First-principles data

* TaZrCN (P3m1): SCAN (remark: doubtful: it includes the strain energy of another functional's geometry) ΔHf -0.82 eV atom⁻¹
* HfTiN₂ (P6̄m2): PBEsol ΔHf -1.79 eV atom⁻¹
* Fe₄S₃Te (P4mm), +2% (001) biaxial strain: PBE+D3(BJ) (remark: doubtful) electronic DOS in a window of about ±0.2 eV centered on the Fermi energy 0.621 states/eV per atom, strain energy 7.969 meV per atom, mean biaxial stress (tension positive) 3.844 GPa
* WCo3Si8 (Cmmm): PBEsol (remark: doubtful: it includes the strain energy of another functional's geometry) ΔHf -0.29 eV atom⁻¹
* WMoTe₄ (P2₁/m), +0.8% (001) biaxial strain: PBE+D3(BJ) electronic DOS in a window of about ±0.4 eV centered on the Fermi energy 0.337 states/eV per atom, strain energy 1.571 meV per atom, mean biaxial stress (tension positive) 1.289 GPa
* Ni₂AuIn₃ (Cccm), under 2.5 GPa pressure: PBEsol V/N 18.2 A^3/atom
* HfZrN2 (Pmma), -2.4% biaxial strain in the (010) plane: PBE V/N 11.5 A^3/atom
* potassium cadmium fluoride (KCdF₃) (Pm3̄m), keeping the KZnF₃ lattice: PBE (remark: doubtful) computed band gap Eg 3.08 eV